First-principles data

crystal & space group & system & measured & method & remark & result \\
\hline
stannite Ag2CdS4Sn & - & Sr substitutional on Ag & - & DFT-HSE06 & - & transition level above valence band (+1/0) 1.29 eV; transition level below conduction band (+1/0) 0.02 eV \\
Ge2In2O7 & Fd-3m & Cl substitutional on O, Wyck. 48f, x/a = 0.42, y/b = 0.12, z/c = 0.12 & - & DFT-HSE06 & further charges may be stable & transition level above valence band (+1/0) 3.09 eV; transition level below conduction band (+1/0) 0.00 eV \\
GaNOZn & Pca2_1 & S substitutional on N & - & DFT-HSE06 & - & transition level above valence band (+1/0) 2.65 eV; transition level below conduction band (+1/0) 0.03 eV \\
ferroelectric orthorhombic HfO2 & - & La-La pair (La(Hf)–La(Hf)) & - & DFT-HSE06 & - & transition level above valence band (0/-2) 1.02 eV; transition level below conduction band (0/-2) 5.07 eV \\
orthoenstatite MgO3Si & - & P substitutional on Si, Wyckoff position 8c at (0.05, 0.73, 0.66) & - & DD-RSH-CAM & - & transition level above valence band (+1/-1) 7.34 eV; transition level below conduction band (+1/-1) 1.87 eV \\
HfO9Si3Sr & P-6c2 & Gd substitutional on Sr & - & DFT-HSE06 & 4f levels left out & transition level above valence band (+1/0) 5.44 eV; transition level below conduction band (+1/0) 1.10 eV \\
Nb2O6Sn & C2/c & F substitutional on O, Wyck. 8f, x/a = 0.14, y/b = 0.46, z/c = 0.93 & - & DFT-HSE06 & further charges may be stable & transition level above valence band (+1/0) 1.96 eV; transition level below conduction band (+1/0) 0.55 eV \\
Al3BC3 & P6_3cm & Al self-interstitial & - & DFT-HSE06 & - & transition level above valence band (0/-1) 1.66 eV; transition level below conduction band (0/-1) 0.92 eV; transition level above valence band (-1/-2) 2.23 eV; transition level below conduction band (-1/-2) 0.34 eV; transition level above valence band (-2/-3) 2.48 eV; transition level below conduction band (-2/-3) 0.09 eV \\
α-N4Si3 & P31c & Zn substitutional on Si, Wyckoff position 6c at (0.09, 0.83, 0.29) & - & r²SCAN with HSE06 band edges & further charges may be stable & transition level above valence band (-1/-2) 1.97 eV; transition level below conduction band (-1/-2) 4.17 eV \\
wurtzite AlN & - & P substitutional on N & - & DFT-HSE06 & further charges may be stable & transition level above valence band (+1/0) 0.95 eV; transition level below conduction band (+1/0) 4.65 eV \\
4H-SiC & P63mc & Mg on Si's site next to interstitial F & - & DFT-r2SCAN & - & transition level above valence band (+1/0) 0.21 eV; transition level above valence band (0/-1) 0.81 eV; transition level above valence band (-1/-3) 1.84 eV \\
AsBePSi & I2_12_12_1 & Al substitutional on Si & - & r²SCAN with HSE06 band edges & - & transition level above valence band (0/-1) 0.07 eV; transition level below conduction band (0/-1) 1.46 eV \\
alpha-AgMgSb & - & Mg vacancy & - & r²SCAN with HSE06 band edges & - & transition level above valence band (0/-1) 0.00 eV; transition level below conduction band (0/-1) 0.29 eV; transition level above valence band (-1/-2) 0.01 eV; transition level below conduction band (-1/-2) 0.28 eV \\
cubic O3Y2 & Ia-3 & O vacancy & - & DFT-r2SCAN & - & transition level above valence band (+2/+1) 2.26 eV; transition level above valence band (+1/0) 3.48 eV; transition level above valence band (0/-1) 4.55 eV \\
ordered CdTe0.5Se0.5 & I-42d & Te on the Cd site & - & DFT-HSE06 & - & transition level above valence band (+2/+1) 0.27 eV; transition level below conduction band (+2/+1) 1.20 eV; transition level above valence band (+1/0) 0.61 eV; transition level below conduction band (+1/0) 0.86 eV \\
Ba4Zr3O10 & I4/mmm & O vacancy, site 4e at 0 0 0.07 & - & DFT-HSE06 & further charges may be stable & transition level above valence band (+2/+1) 3.52 eV; transition level below conduction band (+2/+1) 1.16 eV; transition level above valence band (+1/0) 4.30 eV; transition level below conduction band (+1/0) 0.38 eV \\
Ba6Te3SeS2 & C2/m & Te vacancy, site 2a at 0 0 0 & - & DD-RSH-CAM & further charges may be stable & transition level above valence band (+2/+1) 1.82 eV; transition level below conduction band (+2/+1) 1.05 eV \\
DyPSSe3 & P-1 & F substitutional on S & - & DD-RSH-CAM & 4f levels left out & transition level above valence band (+1/0) 1.03 eV; transition level below conduction band (+1/0) 1.52 eV; transition level above valence band (0/-1) 1.42 eV; transition level below conduction band (0/-1) 1.13 eV \\
BiIO4 & Pca2_1 & Bi self-interstitial & - & DFT-HSE06 & - & transition level above valence band (+3/+1) 1.91 eV; transition level below conduction band (+3/+1) 1.63 eV; transition level above valence band (+1/-1) 1.93 eV; transition level below conduction band (+1/-1) 1.62 eV \\
4H-Ge & P63/mmc & Ga on Ge's site, site 4f at 1/3 2/3 0.16 & Ge (Fd-3m): defect level above the valence band 0.01132 eV (for Ga, acceptor, ionization energy), defect level above the valence band 10.8 meV (for Ga, acceptor, ground state) & DD-RSH-CAM & - & transition level above valence band (0/-1) 0.02 eV; transition level below conduction band (0/-1) 0.49 eV \\
BLa3N2O3 & Pnma & O vacancy, Wyckoff position 4c at (0.4, 0.25, 0.42) & - & DFT-HSE06 & further charges may be stable & transition level above valence band (+2/+1) 2.09 eV; transition level below conduction band (+2/+1) 0.06 eV; transition level above valence band (+1/0) 2.13 eV; transition level below conduction band (+1/0) 0.01 eV \\
MgO & Fm-3m & Li on Mg's site next to Ti on Mg's site & - & DFT-r2SCAN & - & transition level above valence band (+1/0) 3.07 eV; transition level above valence band (0/-1) 4.69 eV \\
BaIn2Se4 & Fddd & In on Ba's site, site 8a at 0.12 0.12 0.12 & - & DFT-HSE06 & - & transition level above valence band (+1/0) 1.10 eV; transition level below conduction band (+1/0) 1.57 eV; transition level above valence band (0/-1) 1.29 eV; transition level below conduction band (0/-1) 1.38 eV \\
GaInO4Zn & P2/m & Al-vacancy pair (Al(Ga)–V(In)), ordered alloy & - & PBE0 & Al_Ga–v_In(-2) can rearrange into a lower defect; Al_Ga–v_In can rearrange into a lower defect & transition level above valence band (-2/-3) 1.87 eV \\